HSE06 gives Pt on Si's site in 3C-SiC (F-43m) (3C polytype, charge +1, spin 1/2, about C1 symmetry, nucleus: Si with 4 C at 1.88 Å, 3.1 Å from the atom with the most spin) (remark: the isotropic part lacks core polarization) a ²⁹Si principal hyperfine coupling constant (smallest in magnitude) of 13.5 MHz, a ²⁹Si principal hyperfine coupling constant (intermediate in magnitude) of 13.7 MHz and a largest-magnitude principal component of A(²⁹Si) of 14.5 MHz.

HSE06 gives a Ge-for-Si substitution next to a Mg-for-Si substitution (Ge$_{\mathrm{Si}}$–Mg$_{\mathrm{Si}}$) in alpha-quartz SiO$_{2}$ (charge -1, spin 1/2, about C1 symmetry, nucleus: Si with 4 O at 1.61 to 1.63 Å, 3.76 Å from the atom with the most spin) (remark: HSE06, which gave the structure, may spread the hole too far; the isotropic part lacks core polarization) a ²⁹Si principal hyperfine coupling constant (smallest in magnitude) of 15.4 MHz, a ²⁹Si principal hyperfine coupling constant (intermediate in magnitude) of 19.8 MHz and a largest-magnitude principal component of A(²⁹Si) of 20.1 MHz.

HSE06 predicts that a C-for-O substitution next to a Si-for-Hf substitution (C$_{\mathrm{O}}$–Si$_{\mathrm{Hf}}$) in monoclinic HfO$_{2}$ (charge -1, spin 1/2, on the O site with 4 Hf at a mean 2.20 Å, about C1 symmetry, nucleus: Si with 3 O at 1.66 to 1.74 Å and 1 C at 1.85 Å, part of the defect, 1.85 Å from the atom with the most spin) (remark: this charge is never the stable one; the isotropic part lacks core polarization) has a ²⁹Si principal hyperfine coupling constant (smallest in magnitude) of 44.4 MHz, a ²⁹Si principal hyperfine coupling constant (intermediate in magnitude) of 47.6 MHz and a largest-magnitude principal component of A(²⁹Si) of 49.9 MHz.

HSE06 predicts that a Re-for-Si substitution (Re$_{\mathrm{Si}}$) in zincblende Si$_{0.5}$Ge$_{0.5}$ (an ordered alloy, charge 0, spin 1/2, about D2d symmetry, nucleus: Si with 4 Ge at 2.40 Å, 7.86 Å from the atom with the most spin, mean of 8 alike) (remark: the isotropic part lacks core polarization) has a ²⁹Si principal hyperfine coupling constant (smallest in magnitude) of -0.86 MHz, a ²⁹Si principal hyperfine coupling constant (intermediate in magnitude) of -0.99 MHz and a largest-magnitude principal component of A(²⁹Si) of -1.35 MHz.

HSE06 predicts that Bi on a lattice site next to interstitial Si (Bi$_{\mathrm{Si}}$–Si$_{\mathrm{i}}$) in Si (charge 0, spin 1/2, about Cs symmetry, nucleus: Si with 4 Si at 2.33 to 2.41 Å, 3.22 Å from the atom with the most spin, mean of 2 alike) (remark: the isotropic part lacks core polarization) has a ²⁹Si principal hyperfine coupling constant (smallest in magnitude) of -19.4 MHz, a ²⁹Si principal hyperfine coupling constant (intermediate in magnitude) of -20.8 MHz and a largest-magnitude principal component of A(²⁹Si) of -22.7 MHz.

HSE06 predicts that a Co-for-Si substitution (Co$_{\mathrm{Si}}$) in sinoite (Si$_{2}$N$_{2}$O) (charge -1, spin 2, about C1 symmetry, nucleus: Si with 1 O at 1.59 Å and 3 N at 1.73 to 1.74 Å, 3.16 Å from the atom with the most spin) (remark: the isotropic part lacks core polarization) has a ²⁹Si principal hyperfine coupling constant (smallest in magnitude) of -4.58 MHz, a ²⁹Si principal hyperfine coupling constant (intermediate in magnitude) of -4.68 MHz and a largest-magnitude principal component of A(²⁹Si) of -7.34 MHz.